Simulation summary

Interstitial O in TiTaN2 in I41/amd (most stable site, O next to 2 Ti and 2 Ta and 4 N) was studied in DFT (r2SCAN) (remark: the real crystal is probably full of vacancies, unlike this ideal one), where its minimum O-Ti distance equals 1.92 angstrom, its minimum O-Ta distance equals 2.00 angstrom, its minimum O-N distance equals 2.18 angstrom and its shortest distance from O to any N site of the undistorted host lattice equals 1.71 angstrom.